Within PET-OMat-S (machine-learned potential), IrCoGe2 in P21 is found to have a bulk modulus of 114 GPa.